Compound	Space group	System	Method	Surface energy per unit area [J/m^2]
(101̄0) hexagonal Cu₅W surface	P6₃22, #182	11.6 Å thick film	EAM (force field)	2.05